Calculated properties

r2SCAN predicts that AgZn2InTe4 (I-4, tetragonal) has a G-modulus of 19 GPa and a Young's modulus of 50 GPa.
r2SCAN predicts that the (100) Sr2PdAl2 surface (C2/c, monoclinic) has a surface energy γ of 0.75 J m-2.
r2SCAN gives the (110) Ni7PtSi8 surface (P-1, triclinic) (no spin) a surface energy γ of 1.86 J m-2.
r2SCAN gives NaPt2Se3 (P6_3mc, hexagonal) a ΔEf of -0.68 eV atom⁻¹.
HSE06 gives wurtsalt ZnZrN2 (P3m1, trigonal) a HSE06 BTE lattice thermal conductivity κL in the best-conducting direction at room temperature of 9.47 W/m·K.
r2SCAN predicts that PbIn2O5 (Pnma, orthorhombic) has a bulk modulus of 137 GPa.
r2SCAN, from the optical spectrum gives Pd8Te (I4/mmm) a plasma frequency of the Drude term of 4.37 eV.
r2SCAN predicts that Cu2In2SiS6 (C2) (temperature: 300) has a lattice contribution to the thermal conductivity at room temperature, maximized over direction (Boltzmann equation, r2SCAN functional) of 6.58 W/m·K, an isotopically pure average lattice thermal conductivity at room temperature (r2SCAN, BTE) of 6.10 W/m·K, a 4-phonon to total scattering rate ratio for heat-carrying modes (phonon BTE, r2SCAN, 300 K) of 12.8 %, a thermal-conductivity-weighted median phonon mean free path at room temperature from r2SCAN BTE calculations of 178.2 nm, a κph,a (300 K, r2SCAN BTE) of 5.88 W/m·K and a BTE-calculated b-direction phonon thermal conductivity κph at room temperature in r2SCAN of 5.84 W/m·K.